trigonal AgCu2Al in P3m1, no. 156 | PW91 | volume per atom: 14 Å³ per atom
Al6Se7 in P21/m | PBE | E_form: -0.6 eV per atom